formula  space group  system  method  remark  result
single Cu adatom on Cu(110) with 3% in-plane biaxial compression  -  -  r²SCAN+rVV10  -  distance to the nearest Cu atom (at the easiest hop's saddle) 2.33 Å; height above the clean surface's outermost atom (at the easiest hop's saddle) 0.92 Å; Bader charge (at the easiest hop's saddle) -0.04 e; magnitude of its Hirshfeld spin moment (at the easiest hop's saddle) 0.00 μB
amorphous InGaZnO4 quenched at 270 K/ps  -  In atom (neighbours O at 2.10, 2.10, 2.13 and 2.14 Å; H at 2.06 Å; nearest metal Zn at 3.05 Å; 2.06 Å from the defect) at interstitial H (charge 0; as H on metal; nearest metals Zn at 1.8 Å, In at 2.1 Å, In at 2.7 Å, Ga at 3.2 Å and In at 3.5 Å)  HSE06 on r²SCAN geometries  a learned potential made the glass; the structure isn't a minimum in HSE06; this form is never the stable one in HSE06  net s spin on the atom (in its PAW sphere) -0.013 electrons; net p spin on the atom (in its PAW sphere) 0.006 electrons; net d spin on the atom (in its PAW sphere) 0.019 electrons
gas-phase dissociative electron attachment e⁻ + CH2FCH=CH2 → allyl⁻ + F  -  parent molecule: 3-fluoropropene, allyl: allyl radical  CCSD(T)//ωB97X-D3(BJ)  not checked against measurements  thermochemical threshold energy at 0 K 3.67 eV
regular Si–Si linkage near the (001) Si/SiO2 interface (model #3)  -  1.6 Å into the Si from interface 1, total charge 0, reaction: Si-Si + H2O → Si-OH + H-Si  r2SCAN meta-GGA  one path at one site in one model; may include a change elsewhere in the stack; only H's modes are counted; not checked against measurements  zero-point correction to the forward barrier (with hydrogen) -0.162 eV; zero-point correction to the forward barrier (with deuterium) -0.114 eV; zero-point correction to the reverse barrier (with hydrogen) -0.054 eV; zero-point correction to the reverse barrier (with deuterium) -0.039 eV; zero-point correction to the reaction energy (with hydrogen) -0.107 eV; zero-point correction to the reaction energy (with deuterium) -0.076 eV
alpha-quartz SiO2(0001) bearing 9.7 geminal silanol groups per square nanometer  -  Mo atom (bonded to O and 4 Cl, and to O of the surface) of intact adsorbed MoOCl4, adsorption density 0.70 nm⁻²  PBEsol ΔSCF on r²SCAN+rVV10 geometries  its lab check passed, but had no case like this; its calibration, in a metal, may not carry over; less sure, as electrons probably drifted into a level that the hole pulls down; functionals disagree widely; less sure for a transition metal in a compound  core-level Mo 3d5/2 binding energy (from the vacuum level of the adsorbate-free surface, calibrated to one measured line) 238.64 eV
Ca/Hf co-doped rocksalt AlN with 4.17% Ca and 4.17% Hf on the cation sites  -  cell and ions relaxed to zero stress, single Al44Ca2Hf2N48 SQS cell  r²SCAN+rVV10  -  volume per cation site 17.30 Å³
tetragonal ZrNi2Al5  I4/mmm  at the r2SCAN equilibrium geometry  HSE06 hybrid DFT  -  ballistic conductance per area (across the (001) plane) 0.316 ×10¹⁵ S/m²; ballistic conductance per area (across the (100) plane) 0.511 ×10¹⁵ S/m²; ballistic conductance per area (across the (110) plane) 0.518 ×10¹⁵ S/m²; ballistic conductance per area (across the (101) plane) 0.499 ×10¹⁵ S/m²; ballistic conductance per area (across the (111) plane) 0.512 ×10¹⁵ S/m²
hexagonal NbSi2  P6222  random substitution of silicon by niobium, 9% of Si sites, equivalent to 5.8 per 100 total lattice sites  DFT (PBEsol)  -  root-mean-square displacement of the atoms from their lattice sites 0.08 Å; largest principal strain against the perfect crystal at equal volume (in any cell, uncertain by up to 2 points) 1.1 %
N at the Σ11 (332)[1-10] symmetric tilt grain boundary in bcc Mo  -  Γ = 1/0.93 atoms/nm²  r2SCAN meta-GGA  not checked against measurements  free-surface segregation energy from an interstitial site in bulk Mo (negative if bound) (solute at its most stable site on either fracture surface) -2.40 eV
oxygen vacancy in amorphous In–Ga–Zn–O (In:Ga:Zn = 1:3:2)  -  mean over samples  r2SCAN meta-GGA  a learned potential made the glass; not checked against measurements  long-range migration barrier from the deepest site (charge +2) 1.53 eV
organosilicate glass (SiCOH) with CH3/Si = 1/3 (Si30C10O55H30 model)  -  reaction Si-CH3 + HCl → Si-Cl + CH4 of one molecule with one Si-CH3 bond, min. found across such bonds  r²SCAN on r²SCAN+rVV10 geometries  barely checked against measurements; the glass is a bond-switching model; probably about 0.2 eV too low, to judge by coupled cluster on molecules  transition-state energy (relative to the free gas and the empty glass) 1.70 eV
m-HfO2  -  point defect W_Hf, overall spin moment 1 μB when the defect charge is +1, 2 μB when it is 0  HISS  the host also self-traps holes; such values missed their lab check  emission width at 0 K (hole capture at charge 0) 0.56 eV